Simulation summary

HSE06 on r2SCAN geometries run on GaAs (F-43m), ordered alloy with Sb on 1 of 4 As sites, neutral Ga4As3Sb cell of symmetry P-43m, in shear on (111) along [11-2], other stresses relaxed (remark: not checked against measurements; a rough estimate, from a coarse k-mesh; earlier instabilities weren't tested) finished: ideal shear strength (estimated at the r2SCAN peak strain) = 6.03 GPa
RPBE run on indium sesquioxide (In2O3) (No. 206), bixbyite (Ia-3), shear system (011)[100] with the other five stress components relaxed (remark: the same calculation in r2SCAN missed its lab check; earlier instabilities weren't tested) finished: ideal shear strength (ISS) taken as the first peak in true stress = 8.65 GPa
RPBE run on moly disilicide (MoSi2) (No. 180), C40-type structure, fully relaxed shear deformation in the (11-21)[1-100] system (remark: the same calculation in r2SCAN missed its lab check; treated as a metal, though r2SCAN gives it a small gap) finished: ideal shear strength (ISS) taken as the first peak in true stress = 21.0 GPa
GGA-PBEsol run on hafnium dioxide (HfO2) (No. 29), polar o-phase (b < c < a setting), (110)[001] shear, remaining stresses relaxed (remark: the same calculation in r2SCAN missed its lab check; the functionals may not fail in the same way) finished: ideal shear strength (ISS) taken as the first peak in true stress = 7.54 GPa
RPBE run on cobalt disilicide (CoSi2) (No. 225), CaF2-type, under pure shear stress on (111) along [1-10] (remark: the same calculation in r2SCAN missed its lab check; in r2SCAN an instability sets in before the peak) finished: ideal shear strength (ISS) taken as the first peak in true stress = 16.7 GPa
r²SCAN run on cadmium(II) telluride (CdTe) (No. 216), pure shear stress on the (110) plane in the [1-10] direction (remark: this method missed its lab check; in r2SCAN an instability sets in before the peak) finished: ideal shear strength (ISS) taken as the first peak in true stress = 3.44 GPa, theoretical strength as a fraction of the shear modulus (τth/μ) = 0.405